Simulation summary

AgInSnTe$_{4}$ (space group I$\bar{4}$) by r2SCAN+rVV10 => hole mass (harmonic mean over directions) 0.224 m_e
Ca$_{2}$NbN$_{3}$ (space group C2/c) by r2SCAN (remark: doubtful) => hole mass (harmonic mean over directions) 2.190 m_e
Xe (space group Im-3m), at 2 GPa by HSE06+D3 (remark: doubtful) => hole mass (harmonic mean over directions) 1.013 m_e
Cu2O (space group Pn-3m), +4.5% shear strain between [110] and [001] by PBEsol => hole mass (harmonic mean over directions) 0.338 m_e, energy relative to the unstrained cell 0.327 meV/atom, shear stress 0.206 GPa; vs experimental value: unstrained Cu2O (Pn-3m): hole mass 0.58 m_e (cyclotron resonance)
PtGeO (space group Pca2$_{1}$) by r2SCAN (remark: doubtful) => hole mass (harmonic mean over directions) 1.615 m_e
half-Heusler TiPtGe (space group F$\bar{4}$3m), -1.2% isotropic strain within the (110) plane by PBEsol => hole mass (harmonic mean over directions) 0.667 m_e, energy relative to the unstrained cell 4.912 meV/atom, mean in-plane stress, positive in tension -3.600 GPa
CsPH (space group P1) by SCAN => hole mass (harmonic mean over directions) 2.679 m_e
Mg$_{2}$AlNbO$_{6}$ (space group Fm$\bar{3}$m) by PBEsol (remark: doubtful) => hole mass (harmonic mean over directions) 1.401 m_e